When Ru2Rh in C2/c is calculated with PET-OMat-S (machine-learned potential), the average volume per atom is 13.8 Å³/atom. When spinel CdRh2O4 is calculated with DFT (r2SCAN), the average volume per atom is 12.2 Å³/atom.